First-principles data

According to revTPSS, MnAl$_{3}$ [#139] has a total magnetic moment per atom of 0.5 Bohr magnetons per atom. According to r²SCAN, Y2Co15Al2 [R-3m] has a total magnetic moment per atom of 1.2 Bohr magnetons per atom. According to r²SCAN+rVV10, TlCuTiS$_{3}$ [#36] has a total magnetic moment per atom of 0.0 Bohr magnetons per atom. According to rev-vdW-DF2, K2Ca(CO3)2 [R-3m] has a total magnetic moment per atom of 0.0 Bohr magnetons per atom. At the r²SCAN+rVV10 level, Bi$_{4}$GeTe$_{7}$ [#164] shows a total magnetic moment per atom of 0.0 Bohr magnetons per atom. According to r²SCAN, FeCoAl$_{4}$ [#123] has a total magnetic moment per atom of 0.0 Bohr magnetons per atom. According to r²SCAN, TmIr$_{3}$B$_{2}$ [#191] (remark: 4f moments left out) has a total magnetic moment per atom of 0.0 Bohr magnetons per atom. At the r²SCAN level, In$_{2}$Si$_{2}$O$_{7}$ [#14] shows a total magnetic moment per atom of 0.0 Bohr magnetons per atom. At the r²SCAN level, SrTiSi$_{2}$O$_{7}$ [#63] shows a total magnetic moment per atom of 0.0 Bohr magnetons per atom. According to r²SCAN+U, Sr$_{2}$Co(BO$_{3}$)$_{2}$ [#12] has a total magnetic moment per atom of 0.0 Bohr magnetons per atom. According to optB86b-vdW, Pt$_{3}$S$_{4}$ [#166] has a total magnetic moment per atom of 0.0 Bohr magnetons per atom. At the r²SCAN level, UIr$_{3}$ [#221] (remark: the magnetic order is undecided) shows a total magnetic moment per atom of 0.1 Bohr magnetons per atom.